DFT results

We ran r2SCAN+rVV10 on barium triselenide (BaSe$_{3}$) (Cmcm, orthorhombic) and found that its energy above the ground-state hull is 88 meV per atom, its cohesive energy E$_{c}$ is 3.76 eV atom⁻¹ and its volumetric mass density is 4.69 g/cm3. In the lab, BaSe3 (BaS3 type, P-421m) shows a density of 5.52 g/cm³ (X-ray powder diffraction).
We ran r2SCAN+rVV10 on CsK$_{2}$OCl (P4/mmm, tetragonal) and found that its energy above the ground-state hull is 90 meV per atom, its cohesive energy E$_{c}$ is 2.93 eV atom⁻¹ and its volumetric mass density is 2.90 g/cm3.